First-principles data

Formula, Case, Theory, Remark, Result
CH2C(C)CH2* + O* -> CH2C(C)CH* + OH* on Ru (10-15), -, harmonic transition-state theory on rev-vdW-DF2, this method missed its lab check on barriers, "log10 of the forward rate constant in s⁻¹ (200 °C, per site at unit coverages) -6.6; log10 of the forward rate constant in s⁻¹ (300 °C, per site at unit coverages) -3.2; log10 of the forward rate constant in s⁻¹ (400 °C, per site at unit coverages) -0.8; log10 of the backward rate constant in s⁻¹ (300 °C, per site at unit coverages) 4.6"
dissociation of adsorbed H2 into 2 adsorbed H atoms on Mo(110) at a F precoverage of 10.7 nm⁻², 1.12 nm² cell, harmonic transition-state theory on r2SCAN+rVV10//rev-vdW-DF2, the same calculation in rev-vdW-DF2 missed its lab check on clean surfaces' barriers; an adsorbed state may be short-lived; the layer has a lower arrangement that the search missed, log10 of the forward rate constant in s⁻¹ (200 °C) 11.9; log10 of the forward rate constant in s⁻¹ (300 °C) 12.1; log10 of the forward rate constant in s⁻¹ (400 °C) 12.2